First-principles data

crystal & functional & minimum Re–Re separation [Å] \\
\hline
twin boundary on the (31$\bar{4}$2) plane of hcp Re & DFT (r2SCAN) & 2.44 \\